Simulation summary

A neutral Se vacancy (next to 3 Sn) in SnPtS2Se2 in P3m1 (24-atom cell, from the pure elements) was studied in DFT-LDA (remark: doubtful: it includes the strain energy of another functional's geometry), where its formation energy equals 1.31 eV. A (110)-oriented surface of PbSnO3 in Cmcm, no. 63 (d_slab = 9.3 Å) was studied in GGA-PBEsol, where its ionization potential equals 5.50 eV. A two-dimensional (2D) nanosheet of TaSnTe4 in P2/m, no. 10 (number of layers: 2) was studied in revPBE (remark: doubtful: the k-mesh, or the interpolation on it, may be too coarse), where its density of states within about 0.2 eV of the Fermi level equals 0.298 states/eV per atom. Within PET-MAD-S 1.6 (machine-learned potential), In_Si (site 2 of 3) in TaSiC2 in P3m1, no. 156 (1 in every 12 substituted) is found to have a substitution energy of 2.53 eV.